Relaxed structures from a DFT study of O on Si's site at the extrinsic stacking fault on (111) in Si (Fd-3m)

They can include metastable forms, forms that only their symmetry keeps from distorting, and reference structures, such as a clean host or a free molecule. Many lattices were held, and may come from another functional. Learned potentials proposed many of the starting structures, and made any amorphous part.

A periodic cell with the fault and a point defect at one site (1 O and 239 Si atoms), relaxed in r2SCAN:
240
Lattice="11.54 -6.6626 0 0 13.3252 0 0 0 31.4439" pbc="T T T"
Si 5.78 -3.334 0.004
Si 9.62 -3.33 -0.002
Si 3.849 0 -0.003
Si 1.925 3.332 -0.003
Si 9.622 3.335 -0.003
Si 0.003 6.672 0.004
Si 7.7 6.665 -0.003
Si 1.926 9.995 -0.002
Si 7.702 0.005 2.348
Si 3.856 6.667 2.348
Si 5.791 -3.335 2.366
Si 9.626 -3.327 2.357
Si 0.008 0.004 2.351
Si 3.853 0.002 2.356
Si 1.929 3.335 2.356
Si 5.776 3.334 2.352
Si 9.628 3.34 2.357
Si 0.007 6.681 2.366
Si 7.707 6.667 2.357
Si 1.932 9.999 2.357
Si 1.928 -1.107 3.144
Si 5.781 -1.108 3.136
Si 9.626 -1.103 3.139
Si 0.006 2.222 3.144
Si 3.853 2.224 3.143
Si 7.704 2.227 3.133
Si 1.931 5.559 3.136
Si 5.781 5.558 3.133
Si 9.63 5.559 3.15
Si 3.858 8.887 3.139
Si 7.719 -4.446 3.168
Si 0.009 8.907 3.168
Si 7.736 -4.452 5.539
Si 1.932 -1.103 5.504
Si 5.785 -1.107 5.49
Si 9.63 -1.099 5.494
Si 0.011 2.223 5.504
Si 3.86 2.228 5.502
Si 7.71 2.231 5.487
Si 1.934 5.563 5.49
Si 5.787 5.56 5.487
Si 9.635 5.562 5.513
Si 0.013 8.924 5.539
Si 3.864 8.888 5.494
Si 3.859 -2.215 6.274
Si 7.71 -2.216 6.279
Si 1.931 1.114 6.285
Si 5.791 1.117 6.27
Si 9.63 1.124 6.284
Si 0.012 4.449 6.274
Si 7.708 4.45 6.279
Si 3.863 4.456 6.27
Si 1.936 7.784 6.279
Si 5.789 7.777 6.284
Si 9.67 -5.57 6.361
Si 0.012 11.159 6.36
Si 3.856 -2.211 8.626
Si 7.703 -2.213 8.63
Si 1.959 1.131 8.645
Si 5.805 1.123 8.621
Si 9.634 1.129 8.638
Si 0.013 4.445 8.626
Si 3.875 4.465 8.621
Si 7.714 4.453 8.632
Si 1.935 7.777 8.63
Si 5.795 7.778 8.638
Si 9.693 -5.577 8.759
Si 0.017 11.181 8.758
Si 5.777 -3.324 9.407
Si 9.625 -3.326 9.41
Si 3.885 0.016 9.393
Si 7.715 0.004 9.418
Si 5.79 3.342 9.408
Si 9.627 3.347 9.444
Si 1.956 3.355 9.393
Si 0.01 6.665 9.407
Si 3.861 6.678 9.418
Si 7.712 6.663 9.444
Si 1.933 9.998 9.409
Si 0.129 0.073 9.681
O 0.576 0.33 11.492
Si 9.663 -3.458 11.747
Si 3.824 0.016 11.736
Si 1.926 3.302 11.736
Si 1.836 10.097 11.747
Si 7.683 -0.055 11.767
Si 11.515 -0.008 11.755
Si 5.78 3.337 11.759
Si 9.58 3.346 11.79
Si 7.687 6.623 11.79
Si 3.793 6.681 11.767
Si 5.751 9.976 11.755
Si 1.751 -0.91 12.387
Si 0.087 1.972 12.389
Si 9.63 -1.194 12.542
Si 5.728 -1.137 12.544
Si 3.861 2.229 12.528
Si 11.504 2.224 12.537
Si 1.88 5.528 12.544
Si 3.781 8.936 12.542
Si 7.677 8.851 12.537
Si 7.686 2.184 12.552
Si 9.608 5.548 12.567
Si 5.734 5.564 12.552
Si 11.526 -4.539 14.801
Si 1.832 12.252 14.8
Si 5.729 -1.126 14.912
Si 9.597 -1.14 14.908
Si 3.837 2.215 14.898
Si 7.673 2.201 14.918
Si 11.511 2.204 14.907
Si 1.889 5.524 14.912
Si 5.742 5.544 14.918
Si 9.567 5.523 14.904
Si 3.811 8.881 14.908
Si 7.665 8.867 14.907
Si 9.618 -3.378 15.645
Si 1.884 10.019 15.645
Si 3.785 -0.012 15.653
Si 7.665 -0.025 15.693
Si 11.512 -0.017 15.697
Si 1.882 3.284 15.653
Si 5.753 3.321 15.702
Si 9.593 3.312 15.707
Si 11.479 6.627 15.722
Si 3.811 6.65 15.693
Si 7.665 6.651 15.707
Si 5.741 9.978 15.697
Si 9.613 -3.36 18.015
Si 3.807 -0.016 18.019
Si 7.671 -0.019 18.044
Si 11.516 -0.012 18.048
Si 1.891 3.305 18.02
Si 3.819 6.653 18.044
Si 1.896 10.005 18.015
Si 5.747 9.979 18.048
Si 5.748 3.318 18.051
Si 9.595 3.315 18.056
Si 11.516 6.648 18.069
Si 7.669 6.651 18.056
Si 7.685 -2.245 18.817
Si 11.521 -2.238 18.826
Si 1.9 1.097 18.841
Si 5.739 1.09 18.82
Si 9.592 1.094 18.84
Si 3.813 4.425 18.82
Si 7.671 4.429 18.842
Si 11.517 4.427 18.844
Si 1.898 7.778 18.817
Si 5.743 7.759 18.84
Si 9.593 7.76 18.844
Si 3.822 11.096 18.826
Si 7.683 -2.236 21.199
Si 11.525 -2.233 21.205
Si 1.908 1.101 21.216
Si 5.75 1.097 21.201
Si 9.598 1.098 21.214
Si 3.825 4.43 21.201
Si 7.677 4.432 21.216
Si 11.525 4.431 21.218
Si 1.905 7.771 21.199
Si 5.751 7.763 21.214
Si 9.6 7.765 21.218
Si 3.829 11.097 21.205
Si 9.604 -3.34 22.004
Si 3.831 -0.01 22.003
Si 7.674 -0.014 21.996
Si 11.527 -0.01 21.996
Si 1.907 3.323 22.003
Si 5.75 3.32 21.995
Si 9.601 3.32 22.005
Si 3.825 6.653 21.996
Si 7.676 6.654 22.005
Si 11.525 6.653 22.007
Si 1.91 9.986 22.004
Si 5.755 9.987 21.996
Si 9.607 -3.336 24.36
Si 3.837 -0.007 24.359
Si 7.681 -0.008 24.355
Si 11.531 -0.007 24.354
Si 1.912 3.326 24.359
Si 5.757 3.323 24.354
Si 9.606 3.324 24.361
Si 3.834 6.655 24.355
Si 7.682 6.656 24.361
Si 11.53 6.656 24.363
Si 1.915 9.987 24.36
Si 5.76 9.989 24.355
Si 11.531 -4.446 25.149
Si 5.76 -1.117 25.147
Si 9.607 -1.115 25.144
Si 3.836 2.214 25.145
Si 7.682 2.214 25.144
Si 11.531 2.214 25.145
Si 1.913 5.546 25.147
Si 5.758 5.545 25.144
Si 9.606 5.546 25.148
Si 3.839 8.877 25.145
Si 7.684 8.879 25.145
Si 1.915 12.208 25.149
Si 11.537 -4.442 27.507
Si 5.766 -1.114 27.506
Si 9.613 -1.112 27.504
Si 3.842 2.218 27.504
Si 7.688 2.218 27.503
Si 11.537 2.218 27.503
Si 5.765 5.549 27.503
Si 9.613 5.549 27.506
Si 1.919 5.55 27.506
Si 3.844 8.88 27.504
Si 7.69 8.881 27.503
Si 1.922 12.211 27.507
Si 7.691 -2.223 28.293
Si 11.536 -2.22 28.298
Si 1.921 1.108 28.293
Si 5.766 1.108 28.292
Si 9.614 1.11 28.292
Si 3.843 4.439 28.292
Si 7.69 4.439 28.293
Si 11.538 4.439 28.292
Si 1.921 7.772 28.293
Si 5.769 7.77 28.292
Si 9.614 7.772 28.292
Si 3.846 11.1 28.298
Si 0.004 11.105 30.65
Si 9.62 -5.55 30.65
Si 3.853 -2.223 30.659
Si 7.697 -2.221 30.651
Si 1.926 1.111 30.651
Si 5.771 1.11 30.651
Si 9.619 1.114 30.651
Si 0.001 4.448 30.659
Si 3.847 4.442 30.651
Si 7.696 4.443 30.653
Si 1.926 7.775 30.651
Si 5.775 7.773 30.651
Si 0.003 0.001 31.437
Si 7.697 0.002 31.436
Si 5.772 3.332 31.438
Si 3.85 6.664 31.436

A periodic cell with the fault and a point defect at one site (1 O and 239 Si atoms), relaxed in r2SCAN:
240
Lattice="11.54 -6.6626 0 0 13.3252 0 0 0 31.4439" pbc="T T T"
Si 5.793 -3.345 0.003
Si 0.02 -0.012 2.345
Si 3.872 -0.015 2.344
Si 7.717 -0.011 2.345
Si 1.942 3.312 2.348
Si 5.793 3.321 2.344
Si 9.642 3.324 2.347
Si 0.02 6.647 2.344
Si 3.868 6.647 2.345
Si 1.949 9.979 2.343
Si 5.81 -3.355 2.366
Si 9.638 -3.346 2.355
Si 7.716 6.65 2.355
Si 1.947 -1.124 3.122
Si 5.798 -1.127 3.131
Si 9.638 -1.122 3.137
Si 0.018 2.204 3.142
Si 3.872 2.206 3.127
Si 7.72 2.212 3.126
Si 1.944 5.533 3.126
Si 5.791 5.539 3.137
Si 9.64 5.545 3.142
Si 0.025 8.868 3.127
Si 3.875 8.867 3.131
Si 7.737 -4.468 3.177
Si 1.955 -1.129 5.475
Si 5.806 -1.133 5.485
Si 9.643 -1.124 5.494
Si 0.026 2.198 5.503
Si 3.883 2.202 5.482
Si 7.73 2.213 5.479
Si 1.948 5.524 5.479
Si 5.794 5.535 5.495
Si 9.649 5.541 5.503
Si 0.034 8.861 5.482
Si 3.884 8.863 5.485
Si 7.766 -4.484 5.552
Si 3.877 -2.239 6.261
Si 7.728 -2.244 6.284
Si 1.957 1.091 6.256
Si 5.814 1.095 6.256
Si 9.648 1.102 6.277
Si 0.024 4.422 6.277
Si 3.869 4.419 6.278
Si 7.722 4.431 6.277
Si 1.959 7.743 6.255
Si 5.807 7.754 6.284
Si 0.034 11.084 6.256
Si 9.703 -5.602 6.393
Si 7.731 -2.251 8.638
Si 3.874 -2.237 8.612
Si 1.994 1.095 8.604
Si 5.838 1.098 8.604
Si 9.653 1.107 8.636
Si 0.017 4.417 8.632
Si 3.867 4.411 8.637
Si 7.723 4.438 8.632
Si 1.967 7.719 8.603
Si 5.815 7.754 8.638
Si 0.048 11.05 8.604
Si 9.772 -5.642 8.807
Si 9.65 -3.369 9.438
Si 5.791 -3.344 9.404
Si 3.921 -0.002 9.372
Si 7.741 -0.019 9.412
Si 1.934 3.302 9.42
Si 5.801 3.316 9.405
Si 9.647 3.337 9.42
Si 0.029 6.643 9.405
Si 3.886 6.631 9.412
Si 7.743 6.652 9.438
Si 1.962 9.929 9.371
Si 0.249 -0.144 9.564
O 0.714 -0.412 11.165
Si 3.869 0.019 11.717
Si 1.917 9.965 11.717
Si 5.74 -3.315 11.753
Si 9.577 -3.321 11.783
Si 7.698 0.043 11.762
Si 11.519 0.004 11.756
Si 1.823 3.23 11.773
Si 5.756 3.348 11.756
Si 9.653 3.469 11.772
Si 3.809 6.638 11.762
Si 7.665 6.691 11.783
Si 1.85 -1.068 12.231
Si 5.764 -1.091 12.543
Si 3.819 2.228 12.532
Si 11.519 2.241 12.532
Si 7.71 2.292 12.545
Si 1.87 5.503 12.545
Si 3.824 8.877 12.544
Si 11.39 -4.527 12.608
Si 7.642 -4.413 12.555
Si 9.597 -1.093 12.56
Si 5.744 5.56 12.56
Si 9.615 5.724 12.608
Si 1.802 -1.041 14.709
Si 7.644 -4.414 14.926
Si 11.474 -4.416 14.941
Si 5.72 -1.085 14.911
Si 9.575 -1.085 14.926
Si 3.815 2.238 14.902
Si 11.509 2.239 14.902
Si 7.664 2.254 14.915
Si 1.879 5.561 14.915
Si 5.727 5.575 14.925
Si 9.561 5.596 14.941
Si 3.799 8.913 14.911
Si 3.753 0.003 15.628
Si 1.873 10.073 15.629
Si 11.494 -6.637 15.72
Si 5.722 -3.305 15.704
Si 9.561 -3.303 15.724
Si 7.647 0.028 15.7
Si 11.503 0.021 15.704
Si 1.888 3.339 15.699
Si 5.733 3.352 15.704
Si 9.592 3.357 15.699
Si 3.799 6.687 15.7
Si 7.64 6.696 15.724
Si 3.792 0.008 18.004
Si 1.889 10.037 18.004
Si 11.517 -6.65 18.068
Si 5.733 -3.311 18.055
Si 9.579 -3.312 18.07
Si 7.659 0.02 18.051
Si 11.509 0.02 18.054
Si 1.891 3.343 18.053
Si 5.737 3.347 18.054
Si 9.59 3.353 18.053
Si 3.811 6.682 18.051
Si 7.657 6.685 18.07
Si 9.589 -5.537 18.847
Si 3.808 -2.199 18.829
Si 7.656 -2.2 18.848
Si 11.511 -2.203 18.842
Si 1.897 1.125 18.846
Si 5.721 1.118 18.817
Si 9.584 1.13 18.84
Si 3.813 4.459 18.84
Si 7.663 4.457 18.842
Si 11.514 4.456 18.846
Si 1.892 7.811 18.817
Si 5.733 7.794 18.848
Si 9.598 -5.541 21.221
Si 3.822 -2.207 21.208
Si 7.67 -2.208 21.221
Si 11.521 -2.209 21.217
Si 1.906 1.121 21.219
Si 5.741 1.118 21.2
Si 9.595 1.122 21.215
Si 3.825 4.455 21.215
Si 7.673 4.451 21.217
Si 11.522 4.451 21.219
Si 1.902 7.794 21.2
Si 5.747 7.786 21.221
Si 11.523 -6.653 22.008
Si 5.746 -3.318 22.006
Si 9.598 -3.319 22.007
Si 3.827 0.009 22.007
Si 7.669 0.014 22.001
Si 11.524 0.015 21.999
Si 1.905 3.342 22.007
Si 5.749 3.338 21.999
Si 9.598 3.342 22.007
Si 3.822 6.677 22.001
Si 7.673 6.673 22.007
Si 1.906 10.006 22.007
Si 11.532 -6.658 24.363
Si 5.758 -3.325 24.361
Si 9.607 -3.325 24.361
Si 3.838 0.004 24.362
Si 7.681 0.008 24.358
Si 11.532 0.007 24.356
Si 1.913 3.336 24.362
Si 5.759 3.334 24.356
Si 9.607 3.337 24.361
Si 3.834 6.668 24.358
Si 7.683 6.667 24.361
Si 1.915 9.999 24.362
Si 7.684 -4.437 25.145
Si 11.531 -4.437 25.147
Si 1.917 -1.107 25.149
Si 5.762 -1.106 25.149
Si 9.608 -1.103 25.143
Si 3.838 2.225 25.146
Si 7.685 2.226 25.147
Si 11.532 2.226 25.146
Si 1.914 5.557 25.147
Si 5.759 5.556 25.143
Si 9.608 5.557 25.147
Si 3.838 8.887 25.148
Si 7.694 -4.443 27.503
Si 1.928 -1.113 27.507
Si 5.772 -1.112 27.506
Si 9.617 -1.11 27.502
Si 0 2.219 27.504
Si 3.848 2.219 27.503
Si 7.694 2.221 27.504
Si 1.923 5.55 27.504
Si 5.769 5.551 27.502
Si 9.618 5.552 27.504
Si 0.001 8.883 27.503
Si 3.848 8.881 27.505
Si 9.618 -5.553 28.291
Si 3.853 -2.225 28.296
Si 7.697 -2.223 28.291
Si 1.926 1.108 28.29
Si 5.773 1.109 28.29
Si 9.619 1.11 28.29
Si 0.001 4.439 28.291
Si 3.848 4.439 28.29
Si 7.695 4.442 28.29
Si 1.926 7.771 28.29
Si 5.773 7.77 28.291
Si 0.003 11.103 28.29
Si 9.627 -5.559 30.648
Si 7.707 -2.229 30.649
Si 1.935 1.101 30.646
Si 5.783 1.104 30.647
Si 9.629 1.105 30.648
Si 0.01 4.432 30.648
Si 3.857 4.433 30.648
Si 7.706 4.437 30.648
Si 1.935 7.765 30.646
Si 5.783 7.764 30.649
Si 0.014 11.098 30.646
Si 3.866 -2.233 30.655
Si 9.629 -3.34 31.44
Si 0.012 -0.007 31.433
Si 3.862 -0.009 31.432
Si 7.707 -0.007 31.433
Si 1.934 3.32 31.434
Si 5.784 3.325 31.432
Si 9.632 3.327 31.434
Si 0.012 6.654 31.432
Si 3.86 6.654 31.433
Si 7.707 6.656 31.44
Si 1.938 9.985 31.432

A periodic cell with the fault and a point defect at one site (1 O and 239 Si atoms), relaxed in r2SCAN:
240
Lattice="11.54 -6.6626 0 0 13.3252 0 0 0 31.4439" pbc="T T T"
Si 0 6.691 -0.001
Si 5.769 -3.303 2.344
Si 9.616 -3.299 2.34
Si 0 0.026 2.344
Si 3.84 0.029 2.345
Si 7.69 0.029 2.343
Si 1.924 3.363 2.34
Si 5.771 3.359 2.344
Si 3.85 6.692 2.343
Si 7.7 6.692 2.345
Si 9.617 3.36 2.354
Si 0 6.708 2.361
Si 1.923 10.023 2.354
Si 7.695 -4.41 3.128
Si 1.919 -1.082 3.14
Si 5.764 -1.08 3.125
Si 9.616 -1.076 3.127
Si 7.691 2.248 3.136
Si 0 2.252 3.118
Si 3.845 2.252 3.128
Si 1.924 5.587 3.127
Si 5.776 5.583 3.125
Si 9.621 5.581 3.14
Si 3.849 8.911 3.136
Si 0 8.934 3.169
Si 7.694 -4.4 5.485
Si 1.918 -1.071 5.502
Si 5.758 -1.072 5.478
Si 9.616 -1.067 5.48
Si 0 2.262 5.471
Si 3.845 2.263 5.485
Si 7.688 2.253 5.494
Si 1.924 5.596 5.48
Si 5.782 5.59 5.479
Si 9.622 5.591 5.502
Si 3.852 8.916 5.494
Si 0 8.959 5.543
Si 9.624 -5.508 6.261
Si 3.842 -2.188 6.277
Si 7.684 -2.173 6.254
Si 5.759 1.144 6.278
Si 1.916 1.154 6.261
Si 9.617 1.151 6.279
Si 0 4.482 6.255
Si 3.855 4.49 6.254
Si 7.698 4.475 6.277
Si 1.924 7.814 6.28
Si 5.781 7.806 6.278
Si 0 11.197 6.371
Si 9.616 -5.477 8.619
Si 3.834 -2.187 8.633
Si 7.668 -2.151 8.603
Si 5.743 1.148 8.638
Si 1.923 1.186 8.619
Si 9.62 1.16 8.633
Si 0 4.48 8.606
Si 3.871 4.511 8.603
Si 7.706 4.475 8.633
Si 1.919 7.823 8.633
Si 5.796 7.811 8.638
Si 0 11.282 8.778
Si 5.768 -3.292 9.404
Si 9.582 -3.257 9.368
Si 3.809 0.032 9.42
Si 7.677 0.056 9.41
Si 1.957 3.406 9.368
Si 5.772 3.371 9.404
Si 9.635 3.382 9.429
Si 0 6.692 9.398
Si 3.862 6.719 9.41
Si 7.73 6.694 9.42
Si 1.905 10.045 9.429
Si -0.001 0.262 9.575
Si 9.609 -3.328 11.71
Si 1.93 3.335 11.71
Si 0.001 6.618 11.747
Si 3.616 -0.031 11.769
Si 7.62 -0.023 11.76
Si 5.767 3.314 11.754
Si 9.617 3.26 11.772
Si 3.921 6.639 11.761
Si 7.925 6.631 11.769
Si 1.923 9.922 11.772
Si 5.773 9.976 11.754
Si 0 2.134 12.262
O 0 12.418 12.337
Si 5.641 -1.126 12.535
Si 9.589 -1.126 12.533
Si 3.821 2.199 12.526
Si 1.952 5.537 12.533
Si 5.9 5.537 12.536
Si 0 8.809 12.546
Si 7.719 8.861 12.527
Si 7.673 2.191 12.554
Si 9.905 5.425 12.621
Si 3.867 8.853 12.554
Si 1.635 12.088 12.621
Si 0 2.113 14.722
Si 9.618 -1.157 14.901
Si 5.754 -1.148 14.908
Si 3.844 2.19 14.898
Si 7.69 2.179 14.923
Si 1.922 5.505 14.901
Si 5.786 5.515 14.908
Si 0 8.836 14.92
Si 3.85 8.841 14.923
Si 7.696 8.852 14.899
Si 9.624 5.498 14.958
Si 1.917 12.16 14.958
Si 9.652 -3.4 15.633
Si 1.887 3.263 15.632
Si 3.843 -0.03 15.7
Si 7.69 -0.049 15.691
Si 5.768 3.295 15.699
Si 9.616 3.276 15.722
Si 0 6.615 15.697
Si 3.85 6.614 15.692
Si 7.696 6.633 15.7
Si 1.923 9.939 15.722
Si 5.772 9.957 15.699
Si 0 13.293 15.715
Si 9.637 -3.377 18.007
Si 7.692 -0.038 18.045
Si 1.904 3.285 18.006
Si 5.768 3.298 18.049
Si 0 6.625 18.049
Si 3.849 6.625 18.045
Si 5.773 9.96 18.049
Si 3.843 -0.029 18.052
Si 9.616 3.29 18.068
Si 7.698 6.633 18.052
Si 1.924 9.953 18.068
Si 0 13.303 18.064
Si 7.709 -2.263 18.816
Si 1.923 1.084 18.843
Si 5.77 1.076 18.838
Si 9.616 1.069 18.844
Si 0 4.403 18.828
Si 3.831 4.399 18.816
Si 7.691 4.411 18.84
Si 1.925 7.732 18.844
Si 5.77 7.739 18.838
Si 9.617 7.746 18.843
Si 0 11.075 18.841
Si 3.849 11.074 18.84
Si 7.701 -2.246 21.198
Si 1.924 1.094 21.217
Si 5.772 1.089 21.213
Si 9.617 1.087 21.217
Si 0 4.418 21.206
Si 3.84 4.417 21.198
Si 7.692 4.423 21.214
Si 1.924 7.749 21.217
Si 5.769 7.752 21.213
Si 9.616 7.756 21.217
Si 0 11.086 21.216
Si 3.849 11.085 21.214
Si 9.619 -3.349 22.004
Si 3.848 -0.018 22.004
Si 7.694 -0.025 22
Si 1.922 3.314 22.004
Si 5.766 3.313 21.997
Si 9.616 3.312 22.002
Si 0 6.639 22.003
Si 3.847 6.638 22
Si 7.693 6.645 22.004
Si 1.925 9.974 22.002
Si 5.775 9.976 21.998
Si 0 13.309 22.006
Si 9.617 -3.338 24.359
Si 3.847 -0.008 24.359
Si 7.693 -0.011 24.356
Si 1.923 3.325 24.359
Si 5.768 3.324 24.354
Si 9.616 3.323 24.357
Si 0 6.652 24.358
Si 3.848 6.651 24.356
Si 7.694 6.655 24.359
Si 1.924 9.985 24.357
Si 5.772 9.986 24.354
Si 0 13.319 24.361
Si 5.77 -1.118 25.144
Si 9.617 -1.117 25.146
Si 0 2.217 25.147
Si 3.846 2.215 25.144
Si 7.692 2.213 25.14
Si 1.924 5.546 25.146
Si 5.771 5.545 25.144
Si 9.617 5.545 25.145
Si 0 8.876 25.143
Si 3.849 8.876 25.14
Si 7.694 8.877 25.144
Si 1.924 12.208 25.145
Si 7.694 -4.437 27.501
Si 1.923 -1.106 27.502
Si 5.769 -1.107 27.501
Si 9.616 -1.105 27.503
Si 0 2.229 27.504
Si 3.846 2.226 27.501
Si 7.692 2.225 27.499
Si 1.924 5.558 27.503
Si 5.771 5.556 27.502
Si 9.617 5.556 27.502
Si 0 8.888 27.5
Si 3.848 8.887 27.499
Si 9.618 -5.546 28.287
Si 3.846 -2.216 28.289
Si 7.693 -2.215 28.288
Si 1.923 1.117 28.287
Si 5.769 1.116 28.288
Si 9.617 1.118 28.289
Si 3.848 4.448 28.288
Si 7.695 4.447 28.289
Si 0 4.452 28.293
Si 1.924 7.78 28.289
Si 5.771 7.779 28.288
Si 0 11.109 28.289
Si 9.618 -5.535 30.644
Si 3.845 -2.205 30.647
Si 7.692 -2.204 30.644
Si 1.922 1.128 30.644
Si 5.768 1.127 30.645
Si 9.616 1.129 30.647
Si 3.848 4.459 30.644
Si 7.696 4.458 30.647
Si 1.924 7.792 30.647
Si 5.772 7.789 30.645
Si 0 11.119 30.647
Si 0 4.466 30.652
Si 5.769 -3.314 31.431
Si 9.616 -3.311 31.429
Si 0 0.017 31.431
Si 3.843 0.018 31.432
Si 7.692 0.019 31.43
Si 5.771 3.349 31.431
Si 9.618 3.349 31.438
Si 1.924 3.352 31.429
Si 3.848 6.682 31.43
Si 7.697 6.681 31.432
Si 1.923 10.012 31.438
